Within optB88-vdW//r²SCAN+rVV10, Mo(C6H6)2 adsorbed on a full inhibitor layer of acetylacetone (enol) (bound by Hacac → C5H7O2* + ½ H2; 2.7 per nm²), less one molecule per cell, on clean tungsten (110) surface (slab cell with a surface area of 1.48 nm²) (remark: not checked against measurements; a structure isn't fully relaxed) is found to have a molecular ΔE_ads (negative for binding) of -1.36 eV.
Tricarbonyl(1,3-cyclohexadiene)ruthenium adsorbed on a full inhibitor layer of butylphosphonic acid (bound by BuPO3H2 + OH* → PC4H10O3* + H2O; 0.7 per nm²) on methylated amorphous SiO2 (a model of SiOCH), with 2.8 Si-CH3 and 1.4 OH per nm² (1.45 nm² cell) was studied in optB88-vdW//r²SCAN+rVV10 (remark: not checked against measurements; one patch of a glass that a learned potential made; the slab may have a lower form), where its molecular ΔE_ads (negative for binding) equals -0.89 eV.
Within optB88-vdW//r²SCAN+rVV10, tricarbonyl(trimethylenemethane)ruthenium adsorbed on a full inhibitor layer of CF3COOH (bound by CF3COOH → C2O2F3* + ½ H2; 6.1 per nm²), less one molecule per cell, on clean copper (111) surface (slab cell with a surface area of 1.48 nm²) (remark: not checked against measurements) is found to have a molecular ΔE_ads (negative for binding) of -0.85 eV.
MoO2Cl2 adsorbed on a full inhibitor layer of phenol (bound by phenol + OH* → C6H5O* + H2O; 3.6 per nm²), less one molecule per cell, on amorphous Al2O3 with 7.2 OH per nm² (1.11 nm² cell) was studied in optB88-vdW//r²SCAN+rVV10 (remark: not checked against measurements; one patch of a glass that a learned potential made; the slab has a lower form), where its molecular ΔE_ads (negative for binding) equals -1.25 eV.
Within optB88-vdW//r²SCAN+rVV10, Mo(CO)6 adsorbed on a full inhibitor layer of butylphosphonic acid (bound by BuPO3H2 → PC4H10O3* + ½ H2; 5.9 per nm²) on bare Mo(110) (1.54 nm² cell) (remark: not checked against measurements; its electronic state is in doubt) is found to have a molecular ΔE_ads (negative for binding) of -0.46 eV.
Within rev-vdW-DF2//r²SCAN+rVV10, HfCl4 adsorbed on clean ruthenium (101̄0) surface (slab cell with a surface area of 0.92 nm²) (remark: this method missed its lab check on desorption; its electronic state is in doubt; r2SCAN+rVV10's magnetism here may be an artefact) is found to have a molecular ΔE_ads (negative for binding) of -3.94 eV.
Dicarbonyl(methylcyclopentadienyl)(nitrosyl)molybdenum adsorbed on OH- and NH-terminated β-Si₃N₄(0001) (6.0 OH/nm², 6.0 NH/nm²) (slab cell with a surface area of 1.50 nm²) was studied in r²SCAN+rVV10 (remark: not checked against measurements; the slab has a lower form), where its molecular ΔE_ads (negative for binding) equals -0.82 eV.